Simulation summary

compound	functional	remark	result
I$\bar{4}$2d ZnGeAs$_2$(110)/Cmcm Sr$_2$Ta$_2$O$_7$(010) junction	r2SCAN+rVV10 with HSE06 band edges	-	valence band discontinuity ΔE$_v$ (positive if higher in ZnGeAs$_2$) 3.82 eV; conduction band discontinuity ΔE$_c$ (positive if higher in ZnGeAs$_2$) 0.485 eV
Fm$\bar{3}$m NaCl(110)/R$\bar{3}$m CuAlO$_2$(01$\bar{1}$2) junction	r2SCAN+rVV10 with HSE06 band edges	-	valence band discontinuity ΔE$_v$ (positive if higher in NaCl) -2.41 eV; conduction band discontinuity ΔE$_c$ (positive if higher in NaCl) 0.781 eV
P-1 HfZrO4(001) [baddeleyite (001)] on Pcca BiGaO3(001)	r2SCAN+rVV10 with HSE06 band edges	-	valence band discontinuity ΔE$_v$ (positive if higher in HfZrO$_4$) -1.48 eV; conduction band discontinuity ΔE$_c$ (positive if higher in HfZrO$_4$) 0.952 eV
Fm-3m LiBr(100) on I-42d ZnSiAs2(100)	r2SCAN+rVV10 with HSE06 band edges	-	valence band discontinuity ΔE$_v$ (positive if higher in LiBr) -1.60 eV; conduction band discontinuity ΔE$_c$ (positive if higher in LiBr) 2.84 eV
Pnma BeAl$_2$O$_4$(100)/P6$_3$mc BeO(10$\bar{1}$0) junction	r2SCAN+rVV10 with HSE06 band edges	-	valence band discontinuity ΔE$_v$ (positive if higher in BeAl$_2$O$_4$) 1.23 eV; conduction band discontinuity ΔE$_c$ (positive if higher in BeAl$_2$O$_4$) 0.0408 eV
F-43m CdS(110) on P-3m1 Ba3MgNb2O9(01-11), fit 3	r2SCAN+rVV10 with HSE06 band edges	-	valence band discontinuity ΔE$_v$ (positive if higher in CdS) 1.86 eV; conduction band discontinuity ΔE$_c$ (positive if higher in CdS) -0.284 eV
P6$_3$/mmc SrIn$_2$P$_2$(0001)/I4/mmm SnF$_4$(001) junction	r2SCAN+rVV10 with HSE06 band edges	-	valence band discontinuity ΔE$_v$ (positive if higher in SrIn$_2$P$_2$) 5.30 eV; conduction band discontinuity ΔE$_c$ (positive if higher in SrIn$_2$P$_2$) 0.761 eV
C222$_1$ Y$_3$TaO$_7$(110)/Pnma SnSe(100) junction	r2SCAN+rVV10 with HSE06 band edges	-	valence band discontinuity ΔE$_v$ (positive if higher in Y$_3$TaO$_7$) -2.75 eV; conduction band discontinuity ΔE$_c$ (positive if higher in Y$_3$TaO$_7$) 1.34 eV
Fm$\bar{3}$m MgO(100)/R$\bar{3}$m RbErS$_2$(0001) junction	r2SCAN+rVV10 with HSE06 band edges	4f levels left out	valence band discontinuity ΔE$_v$ (positive if higher in MgO) -3.97 eV; conduction band discontinuity ΔE$_c$ (positive if higher in MgO) -0.443 eV
P6$_3$mc CdS(10$\bar{1}$0)/P6$_3$/mmc InSe(0001) junction	r2SCAN+rVV10 with HSE06 band edges	-	valence band discontinuity ΔE$_v$ (positive if higher in CdS) -0.413 eV; conduction band discontinuity ΔE$_c$ (positive if higher in CdS) 0.656 eV
Fm$\bar{3}$m CaTe(100)/I4/mmm Ca$_4$P$_2$O(001) junction	r2SCAN+rVV10 with HSE06 band edges	-	valence band discontinuity ΔE$_v$ (positive if higher in CaTe) 0.303 eV; conduction band discontinuity ΔE$_c$ (positive if higher in CaTe) 0.291 eV
P-3m1 MgCl2(0001) on P-3m1 Ge2Sb2Te5(0001)	r2SCAN+rVV10 with HSE06 band edges	-	valence band discontinuity ΔE$_v$ (positive if higher in MgCl$_2$) -4.35 eV; conduction band discontinuity ΔE$_c$ (positive if higher in MgCl$_2$) 2.32 eV
P6$_3$/mmc GaSe(0001)/P4/nmm BiOBr(001) junction	r2SCAN+rVV10 with HSE06 band edges	-	valence band discontinuity ΔE$_v$ (positive if higher in GaSe) 2.26 eV; conduction band discontinuity ΔE$_c$ (positive if higher in GaSe) 1.26 eV
Fm$\bar{3}$m NaCl(100)/C2/m Y$_2$Si$_2$O$_7$(110) junction	r2SCAN+rVV10 with HSE06 band edges	-	valence band discontinuity ΔE$_v$ (positive if higher in NaCl) -0.307 eV; conduction band discontinuity ΔE$_c$ (positive if higher in NaCl) -0.239 eV
Fm$\bar{3}$m CaSe(100)/P$\bar{3}$m1 SrMg$_2$As$_2$(10$\bar{1}$1) junction	r2SCAN+rVV10 with HSE06 band edges	-	valence band discontinuity ΔE$_v$ (positive if higher in CaSe) -1.13 eV; conduction band discontinuity ΔE$_c$ (positive if higher in CaSe) -0.140 eV
Fm$\bar{3}$m Li$_2$S(110)/F$\bar{4}$3m CdTe(110) junction	r2SCAN+rVV10 with HSE06 band edges	-	valence band discontinuity ΔE$_v$ (positive if higher in Li$_2$S) -1.19 eV; conduction band discontinuity ΔE$_c$ (positive if higher in Li$_2$S) 1.84 eV